Calculated properties

DFT (PBEsol) gives InGaAl3Sb5 (R3m) a polycrystalline shear modulus in the Voigt-Reuss-Hill approximation of 27.07 GPa, a VRH-averaged elastic modulus E of 68.95 GPa, a single-crystal elastic constant C11 of 91.21 GPa, a single-crystal elastic constant C12 of 32.96 GPa, a single-crystal elastic constant C13 of 27.53 GPa and a single-crystal elastic constant C33 of 98.09 GPa.